Calculated properties

[HSE06 + spin-orbit coupling] Si1−xGex (x = 0.8125)–Si1−xGex (x = 0.28125) heterointerface, pseudomorphic on Si0.5Ge0.5(001): conduction-band offset (Si0.71875Ge0.28125 minus Si0.1875Ge0.8125) = -0.386 eV, valence-band offset (Si0.1875Ge0.8125 minus Si0.71875Ge0.28125) = 0.456 eV, calculated E_g(Si0.1875Ge0.8125) = 0.812 eV, calculated E_g(Si0.71875Ge0.28125) = 0.883 eV
[HSE06 + spin-orbit coupling] In0.8125Ga0.1875As0.6875P0.3125/In0.25Al0.6875Ga0.0625As0.875P0.125 on InP(001): conduction-band offset (In0.25Al0.6875Ga0.0625As0.875P0.125 minus In0.8125Ga0.1875As0.6875P0.3125) = 0.755 eV, valence-band offset (In0.8125Ga0.1875As0.6875P0.3125 minus In0.25Al0.6875Ga0.0625As0.875P0.125) = 0.229 eV, calculated E_g(In0.8125Ga0.1875As0.6875P0.3125) = 0.728 eV, calculated E_g(In0.25Al0.6875Ga0.0625As0.875P0.125) = 1.71 eV
[HSE06 + spin-orbit coupling] ZnxCd1−xSe (x = 0.4375)–ZnSe1−xTex (x = 0.75) heterointerface, pseudomorphic on InP(001): conduction-band offset (ZnSe0.25Te0.75 minus Zn0.4375Cd0.5625Se) = 0.956 eV, valence-band offset (Zn0.4375Cd0.5625Se minus ZnSe0.25Te0.75) = -0.777 eV, calculated E_g(Zn0.4375Cd0.5625Se) = 1.68 eV, calculated E_g(ZnSe0.25Te0.75) = 1.86 eV
[HSE06 + spin-orbit coupling] In0.25Ga0.75As0.3125P0.6875–In0.375Ga0.625As0.25P0.75 heterointerface, pseudomorphic on GaAs(001): conduction-band offset (In0.375Ga0.625As0.25P0.75 minus In0.25Ga0.75As0.3125P0.6875) = -0.0602 eV, valence-band offset (In0.25Ga0.75As0.3125P0.6875 minus In0.375Ga0.625As0.25P0.75) = 0.0500 eV, calculated E_g(In0.25Ga0.75As0.3125P0.6875) = 1.71 eV, calculated E_g(In0.375Ga0.625As0.25P0.75) = 1.70 eV
[HSE06 + spin-orbit coupling] GaSb–In0.625Al0.375As0.8125Sb0.1875 heterointerface, pseudomorphic on In0.875Al0.125As(001): conduction-band offset (In0.625Al0.375As0.8125Sb0.1875 minus GaSb) = -0.494 eV, valence-band offset (GaSb minus In0.625Al0.375As0.8125Sb0.1875) = 0.674 eV, calculated E_g(GaSb) = 0.655 eV, calculated E_g(In0.625Al0.375As0.8125Sb0.1875) = 0.835 eV
[HSE06 + spin-orbit coupling] In0.125Ga0.875As0.6875Sb0.3125–AlxGa1−xAs (x = 0.9375) heterointerface, pseudomorphic on GaAs(001): conduction-band offset (Al0.9375Ga0.0625As minus In0.125Ga0.875As0.6875Sb0.3125) = 0.149 eV, valence-band offset (In0.125Ga0.875As0.6875Sb0.3125 minus Al0.9375Ga0.0625As) = 1.07 eV, calculated E_g(In0.125Ga0.875As0.6875Sb0.3125) = 0.745 eV, calculated E_g(Al0.9375Ga0.0625As) = 1.97 eV
[HSE06 + spin-orbit coupling] ZnS0.1875Te0.8125/GaAs0.25Sb0.75 on InP(110) (remark: this method failed a lab check: barrier for electrons): conduction-band offset (GaAs0.25Sb0.75 minus ZnS0.1875Te0.8125) = -0.377 eV
[HSE06 + spin-orbit coupling] ZnTe–MgS heterointerface, pseudomorphic on CdS0.965Se0.035(110): conduction-band offset (MgS minus ZnTe) = -0.420 eV, valence-band offset (ZnTe minus MgS) = 2.48 eV, calculated E_g(ZnTe) = 1.92 eV, calculated E_g(MgS) = 3.98 eV
[HSE06 + spin-orbit coupling] GaAs0.0625Sb0.9375/AlAs0.125Sb0.875 on GaSb(001): conduction-band offset (AlAs0.125Sb0.875 minus GaAs0.0625Sb0.9375) = 0.506 eV, valence-band offset (GaAs0.0625Sb0.9375 minus AlAs0.125Sb0.875) = 0.503 eV, calculated E_g(GaAs0.0625Sb0.9375) = 0.500 eV, calculated E_g(AlAs0.125Sb0.875) = 1.51 eV
[HSE06 + spin-orbit coupling] Si1−xGex (x = 0.84375)–Si1−xGex (x = 0.46875) heterointerface, pseudomorphic on Si0.25Ge0.75(001): conduction-band offset (Si0.53125Ge0.46875 minus Si0.15625Ge0.84375) = -0.361 eV, valence-band offset (Si0.15625Ge0.84375 minus Si0.53125Ge0.46875) = 0.269 eV, calculated E_g(Si0.15625Ge0.84375) = 0.899 eV, calculated E_g(Si0.53125Ge0.46875) = 0.807 eV
[HSE06 + spin-orbit coupling] InxGa1−xAs (x = 0.875)–Al0.5Ga0.5As0.375Sb0.625 heterointerface, pseudomorphic on In0.375Al0.625As(001): conduction-band offset (Al0.5Ga0.5As0.375Sb0.625 minus In0.875Ga0.125As) = 1.12 eV, valence-band offset (In0.875Ga0.125As minus Al0.5Ga0.5As0.375Sb0.625) = -0.237 eV, calculated E_g(In0.875Ga0.125As) = 0.376 eV, calculated E_g(Al0.5Ga0.5As0.375Sb0.625) = 1.25 eV
[HSE06 + spin-orbit coupling] GaP1−xSbx (x = 0.625)–InxAl1−xP (x = 0.25) heterointerface, pseudomorphic on In0.269Ga0.731As(001): conduction-band offset (In0.25Al0.75P minus GaP0.375Sb0.625) = -0.438 eV, valence-band offset (GaP0.375Sb0.625 minus In0.25Al0.75P) = 1.19 eV, calculated E_g(GaP0.375Sb0.625) = 1.08 eV, calculated E_g(In0.25Al0.75P) = 1.83 eV
[HSE06 + spin-orbit coupling] InxGa1−xAs (x = 0.375)–In0.875Ga0.125As0.0625P0.9375 heterointerface, pseudomorphic on In0.375Ga0.625As(001): conduction-band offset (In0.875Ga0.125As0.0625P0.9375 minus In0.375Ga0.625As) = 0.242 eV, valence-band offset (In0.375Ga0.625As minus In0.875Ga0.125As0.0625P0.9375) = 0.384 eV, calculated E_g(In0.375Ga0.625As) = 0.743 eV, calculated E_g(In0.875Ga0.125As0.0625P0.9375) = 1.37 eV
[HSE06 + spin-orbit coupling] HgxZn1−xTe (x = 0.0625)–MgS heterointerface, pseudomorphic on Hg0.1875Cd0.8125S(001): conduction-band offset (MgS minus Hg0.0625Zn0.9375Te) = -0.0191 eV, valence-band offset (Hg0.0625Zn0.9375Te minus MgS) = 2.50 eV, calculated E_g(Hg0.0625Zn0.9375Te) = 1.81 eV, calculated E_g(MgS) = 4.29 eV
[a dielectric-dependent hybrid + spin-orbit coupling] β-(AlxGa1−x)2O3 (x = 0.75)–β-(AlxGa1−x)2O3 (x = 0.625) heterointerface, pseudomorphic on β-Al1.25Ga0.75O3(001): conduction-band offset (β-Al1.25Ga0.75O3 minus β-Al1.5Ga0.5O3) = -0.184 eV, calculated E_g(β-Al1.5Ga0.5O3) = 6.97 eV, calculated E_g(β-Al1.25Ga0.75O3) = 6.70 eV
[a dielectric-dependent hybrid + spin-orbit coupling] β-(AlxGa1−x)2O3 (x = 0.125)–β-(AlxGa1−x)2O3 (x = 0.75) heterointerface, pseudomorphic on β-Al0.5Ga1.5O3(−201): conduction-band offset (β-Al1.5Ga0.5O3 minus β-Al0.25Ga1.75O3) = 1.06 eV, calculated E_g(β-Al0.25Ga1.75O3) = 5.36 eV, calculated E_g(β-Al1.5Ga0.5O3) = 6.79 eV